Calculated properties

- SrCaS2 (R-3m, #166): r2SCAN+rVV10 and r2SCAN centre of the most intense infrared absorption band 213 1/cm, absolute infrared intensity of the most intense band 1049 km/mol, sum of IR intensities 1583 km/mol, ωLO,max 329 1/cm
- Sr3Mn2TiO9 (P-3m1): r2SCAN+U and HSE06 centre of the most intense infrared absorption band 247 1/cm, absolute infrared intensity of the most intense band 12953 km/mol, sum of IR intensities 30429 km/mol, ωLO,max 801 1/cm